Simulation summary

crystal; space group; case; method; result; measured
Pb5S5SnTe; Cm, no. 8; neutral vacant Pb site (site 1 of 5), 36-atom cell; HSE12s; "calculated maximum gap around the Fermi energy 1.534 eV; calculated E_gap (HOMO-LUMO) 1.534 eV"; -
Ba2TeS4; P21/m; Se substituting for S (site 1 of 3), 1 in 16; PBE0; "calculated maximum gap around the Fermi energy 2.828 eV; calculated E_gap (HOMO-LUMO) 2.828 eV"; -
Ba3Ga3Si2NbO14; P321; K substituting for Ba, 1 in 6; BEEF-vdW; "calculated maximum gap around the Fermi energy 3.416 eV; calculated E_gap (HOMO-LUMO) 0.261 eV"; -
MgMo3S4; P-1, no. 2; -; HSE; "calculated maximum gap around the Fermi energy 1.909 eV; calculated E_gap (HOMO-LUMO) 1.909 eV"; -
Al2In2N3P; Pm, no. 6; neutral vacant In site (next to 2 N and 2 P), under -2.4% of biaxial strain in the (001) plane (on the ordered crystal's own axes), 32-atom cell; PBEsol+D3(BJ); "calculated maximum gap around the Fermi energy 0.445 eV; calculated E_gap (HOMO-LUMO) 0.018 eV"; -
AsCa2K2P; P4mm, no. 99; -; r²SCAN; "calculated maximum gap around the Fermi energy 2.046 eV; calculated E_gap (HOMO-LUMO) 2.046 eV"; -
Cl2FHSr2; P-4m2, no. 115; Cl-site Se, 1 in 16; PBE0; "calculated maximum gap around the Fermi energy 3.460 eV; calculated E_gap (HOMO-LUMO) 2.168 eV; total magnetization of the cell 1 μB; largest on-site spin moment 0.682 μB"; -
ordered GaP0.75As0.25; I-42m, no. 121; Ga-site Zn, 6.25% Zn; HSE; "calculated maximum gap around the Fermi energy 1.899 eV; calculated E_gap (HOMO-LUMO) 0.000 eV"; GaP0.75As0.25 (alloy, F-43m): band gap = 2.12 eV (300 K, indirect, single-crystal epitaxial film, optical measurement)